Simulation summary

r²SCAN gives a Si dangling bond (backed by two O and one Si) near the interface of SiO2 on Si(111) (1.4 Å into the amorphous SiO2 from interface 1, total charge 0, reaction: Si• + HCl → Si-Cl + H) (remark: one path at one site in one model; the released atom ends up bonded, not free; not checked against measurements) an energy of the final state relative to the neutral dangling bond alone and HCl in the gas of -1.00 eV.